DFT results

With DFT-r2SCAN, we obtain for an O atom (bonded to 1 In and 3 Zn at 1.94 to 2.23 Å) in InGaZnO4 quenched into the amorphous state at 3 K ps⁻¹ (pristine structure from quench run 8) (remark: such values missed their lab check; a learned potential made the glass) a ¹⁷O QCC (C_Q) of -2.35 MHz and a quadrupolar asymmetry parameter ηQ of 0.33.
With HSE06 on r2SCAN geometries, we obtain for an O atom (bonded to 2 In and 2 Zn; 3.21 Å from the defect) (the higher in coupling of 2 such) at an O vacancy holding one H (charge -1; as H on metal; the missing O was bonded to 4 In; nearest metals In at 1.9 Å, In at 2.2 Å, In at 2.3 Å, In at 2.7 Å and Zn at 2.9 Å) in amorphous In-Zn mixed oxide with a molar In-to-Zn ratio of 1:2 (remark: such values missed their lab check; a learned potential made the glass; it may ionize in a larger cell; metals trap two of the electrons, and in HSE06 such forms are almost never as stable as charge +1) a ¹⁷O QCC (C_Q) of 3.42 MHz.
With HSE06 on r2SCAN geometries, we obtain for an O atom (bonded to 1 Ga and 2 Zn; 2.64 Å from the defect) at interstitial H (charge -1; as H on metal; nearest metals Ga at 1.6 Å, Zn at 1.9 Å, Zn at 2.6 Å, Ga at 2.7 Å and Ga at 3.1 Å) in a-InGaZnO (In:Ga:Zn = 1:3:6) (remark: such values missed their lab check; a learned potential made the glass; usually not the lowest form at this charge) a ¹⁷O QCC (C_Q) of 4.35 MHz.
With LAK on r2SCAN geometries, we obtain for an O atom (of a hydroxyl; neighbours Ga at 1.86 Å (which has 4 O), In at 2.19 Å (6 O); H at 0.992 Å; 0.99 Å from the defect) at an O vacancy holding two H (charge +2; as one H on metal and a hydroxyl; the missing O was bonded to 1 In and 2 Ga; nearest metals Ga at 1.7 Å, Ga at 2.2 Å, In at 2.4 Å, In at 3.2 Å and Ga at 3.4 Å) in amorphous In-Ga mixed oxide with a molar In-to-Ga ratio of 3:1 (remark: such values missed their lab check; a learned potential made the glass; includes a lasting rearrangement of the glass; the sign means little, as η is near 1) a ¹⁷O QCC (C_Q) of 5.12 MHz and a quadrupolar asymmetry parameter ηQ of 0.91.
Calculations on an O atom (bonded to 1 In and 2 Zn; to 2 In and 2 Zn without the defect; 3.31 Å from the defect) at an O vacancy (charge +2; the missing O was bonded to 3 In; nearest metals In at 2.2 Å, In at 2.5 Å, Ga at 2.7 Å, Zn at 2.7 Å and Zn at 2.8 Å) in a-InGaZnO (In:Ga:Zn = 2:1:1) with LAK on r2SCAN geometries (remark: such values missed their lab check; a learned potential made the glass; includes a lasting rearrangement of the glass) yield a ¹⁷O QCC (C_Q) of 5.16 MHz.
With LAK on r2SCAN geometries, we obtain for an O atom (bonded to 3 In and 1 Ga; 2.57 Å from the defect) at an O vacancy holding two H (charge 0; as two H on metals; the missing O was bonded to 4 In; nearest metals In at 2.2 Å, In at 2.2 Å, In at 2.2 Å, In at 2.3 Å and In at 3.7 Å) in amorphous In-Ga-Zn oxide (In:Ga:Zn = 4:1:1) (remark: such values missed their lab check; a learned potential made the glass; includes a lasting rearrangement of the glass) a ¹⁷O QCC (C_Q) of -2.31 MHz.
Calculations on an O atom (bonded to 1 In and 2 Ga; 3.47 Å from the defect) at interstitial H (charge +1; as a hydroxyl; nearest metals Ga at 2.5 Å, Ga at 2.6 Å, In at 2.7 Å, Ga at 2.7 Å and In at 2.9 Å) in amorphous In-Ga mixed oxide with a molar In-to-Ga ratio of 1:2 with LAK on r2SCAN geometries (remark: such values missed their lab check; a learned potential made the glass; includes a lasting rearrangement of the glass) yield a ¹⁷O QCC (C_Q) of 3.91 MHz.
Calculations on an O atom (bonded to 3 In and 1 Zn at 2.01 to 2.20 Å) in a-InGaZnO (In:Ga:Zn = 2:1:2) (pristine structure from quench run 3) with DFT-r2SCAN (remark: such values missed their lab check; a learned potential made the glass; the sign means little, as η is near 1) yield a ¹⁷O QCC (C_Q) of -1.44 MHz and a quadrupolar asymmetry parameter ηQ of 0.93.
With HSE06 on r2SCAN geometries, we obtain for an O atom (bonded to 3 In; 3.93 Å from the defect) at an O vacancy holding one H (charge -1; as H on metal; the missing O was bonded to 4 In; nearest metals In at 1.9 Å, In at 2.0 Å, In at 2.3 Å, In at 2.3 Å and Ga at 3.5 Å) in a-InGaZnO (In:Ga:Zn = 3:1:2) (remark: such values missed their lab check; a learned potential made the glass; metals trap two of the electrons, and in HSE06 such forms are almost never as stable as charge +1) a ¹⁷O QCC (C_Q) of 5.66 MHz.
With DFT-r2SCAN, we obtain for an O atom (bonded to 2 In, 1 Ga and 1 Zn; 3.88 Å from the defect) at interstitial H (charge -1; as H on metal; nearest metals Zn at 1.6 Å, Ga at 2.2 Å, Zn at 2.7 Å, Ga at 2.9 Å and In at 3.0 Å) in a-InGaZnO (In:Ga:Zn = 1:3:2) (remark: such values missed their lab check; a learned potential made the glass; usually not the lowest form at this charge) a ¹⁷O QCC (C_Q) of 2.80 MHz and a quadrupolar asymmetry parameter ηQ of 0.36.
Calculations on an O atom (bonded to 1 In, 1 Ga and 2 Zn at 1.87 to 2.27 Å) in a-InGaZnO (In:Ga:Zn = 1:1:2) (pristine structure from quench run 1) with r2SCAN with semicore states (remark: such values missed their lab check; a learned potential made the glass) yield a ¹⁷O QCC (C_Q) of -2.43 MHz.
Calculations on an O atom (bonded to 2 In and 1 Ga; 3.60 Å from the defect) at an O vacancy (charge +2; the missing O was bonded to 1 In and 2 Ga; nearest metals Ga at 2.3 Å, Ga at 2.3 Å, Ga at 2.6 Å, Ga at 2.8 Å and In at 3.1 Å) in amorphous In-Ga mixed oxide with a molar In-to-Ga ratio of 1:1 with HSE06 on r2SCAN geometries (remark: such values missed their lab check; a learned potential made the glass) yield a ¹⁷O QCC (C_Q) of 6.31 MHz.
With HSE06 on r2SCAN geometries, we obtain for an O atom (bonded to 1 In and 2 Ga; 3.32 Å from the defect) at an O vacancy (charge +2; the missing O was bonded to 1 In and 2 Ga; nearest metals Ga at 2.0 Å, In at 2.4 Å, Ga at 2.5 Å, Ga at 3.4 Å and Ga at 3.7 Å) in amorphous In-Ga mixed oxide with a molar In-to-Ga ratio of 1:5 (remark: such values missed their lab check; a learned potential made the glass; the structure isn't a minimum in HSE06; includes a lasting rearrangement of the glass) a ¹⁷O QCC (C_Q) of 5.29 MHz.
Calculations on an O atom (bonded to 2 In and 1 Zn; 2.55 Å from the defect) at interstitial H (charge -1; as a hydroxyl; nearest metals Zn at 2.5 Å, Zn at 2.5 Å, Zn at 2.5 Å, Ga at 3.2 Å and Ga at 3.2 Å) in amorphous In-Ga-Zn oxide (In:Ga:Zn = 1:2:1) with LAK on r2SCAN geometries (remark: such values missed their lab check; a learned potential made the glass; metals trap two of the electrons, and in HSE06 such forms are almost never as stable as charge +1; includes a lasting rearrangement of the glass) yield a ¹⁷O QCC (C_Q) of 5.22 MHz.
With LAK on r2SCAN geometries, we obtain for an O atom (bonded to 2 In and 2 Zn; 2.47 Å from the defect) (the lower in coupling of 2 such) at interstitial H (charge -1; as H on metal; nearest metals Zn at 1.7 Å, Zn at 1.8 Å, In at 2.8 Å, Zn at 2.9 Å and Zn at 3.1 Å) in amorphous In-Zn mixed oxide with a molar In-to-Zn ratio of 1:1 (remark: such values missed their lab check; a learned potential made the glass; usually not the lowest form at this charge) a ¹⁷O QCC (C_Q) of 1.42 MHz.
Calculations on an O atom (bonded to 3 In and 1 Zn at 1.95 to 2.29 Å) in a-InGaZnO (In:Ga:Zn = 5:1:3) (pristine structure from quench run 1) with DFT-r2SCAN (remark: such values missed their lab check; a learned potential made the glass) yield a ¹⁷O QCC (C_Q) of -2.19 MHz and a quadrupolar asymmetry parameter ηQ of 0.78.
With LAK on r2SCAN geometries, we obtain for an O atom (bonded to 3 In and 1 Ga; to 2 In and 1 Ga without the defect; 2.86 Å from the defect) at interstitial H (charge -1; as H on metal; nearest metals In at 1.8 Å, In at 2.0 Å, Ga at 2.8 Å, Zn at 3.3 Å and Zn at 3.4 Å) in a-InGaZnO (In:Ga:Zn = 4:2:3) (remark: such values missed their lab check; a learned potential made the glass; usually not the lowest form at this charge; includes a lasting rearrangement of the glass) a ¹⁷O QCC (C_Q) of 2.96 MHz.
With DFT-r2SCAN, we obtain for an O atom (bonded to 2 In, 1 Ga and 1 Zn at 1.92 to 2.26 Å) in amorphous In-Ga-Zn oxide (In:Ga:Zn = 2:2:1) (defect-free, quenched sample 7) (remark: such values missed their lab check; a learned potential made the glass) a ¹⁷O QCC (C_Q) of 1.85 MHz and a quadrupolar asymmetry parameter ηQ of 0.49.
With r2SCAN with semicore states, we obtain for an O atom (bonded to 4 In at 2.08 to 2.18 Å) in amorphous In2O3 (a-In2O3) (pristine structure from quench run 1) (remark: such values missed their lab check; a learned potential made the glass) a ¹⁷O QCC (C_Q) of -2.02 MHz.